DFT results

Ba2ScSnO6 [Fm-3m], neutral Ba vacancy, 30-atom cell
functional: r²SCAN
mean outward shift of the defect site's first shell of neighbours: 0.062 Å
largest shift of a host atom: 0.094 Å

Pd$_{3}$MgSr$_{2}$Ge$_{4}$ [P-4m2], Mg$_\text{Ge}^{0}$ (site 1 of 3), 30-atom cell
functional: r²SCAN
mean outward shift of the defect site's first shell of neighbours: 0.088 Å
largest shift of a host atom: 0.090 Å

Ge$_{2}$Si$_{3}$C$_{2}$ [Cm], V$_\text{Ge}^{0}$ (site 3 of 4), 42-atom cell
functional: r²SCAN
mean outward shift of the defect site's first shell of neighbours: 0.346 Å
largest shift of a host atom: 0.404 Å

AuPd$_{3}$La$_{2}$As$_{4}$ [P-4m2], Au$_\text{Pd}^{0}$ (4-fold site), 30-atom cell
functional: r²SCAN
mean outward shift of the defect site's first shell of neighbours: 0.058 Å
largest shift of a host atom: 0.063 Å

HfZr2SnSe8 [P-3m1], neutral Sn-on-Hf antisite, 48-atom cell
functional: r2SCAN+D3(BJ)
mean outward shift of the defect site's first shell of neighbours: 0.043 Å
largest shift of a host atom: 0.043 Å

AuYSi [P-6m2], V$_\text{Si}^{0}$, 36-atom cell
functional: r²SCAN
mean outward shift of the defect site's first shell of neighbours: 0.010 Å
largest shift of a host atom: 0.093 Å

HfZrO2Se2 [Pmm2], neutral Hf-on-Zr antisite, 24-atom cell
functional: PBEsol
mean outward shift of the defect site's first shell of neighbours: -0.009 Å
largest shift of a host atom: 0.039 Å

Ba2Pt4NiGe3 [P-4m2], neutral Pt vacancy (site 2 of 3), 30-atom cell
functional: r²SCAN
mean outward shift of the defect site's first shell of neighbours: 0.050 Å
largest shift of a host atom: 0.198 Å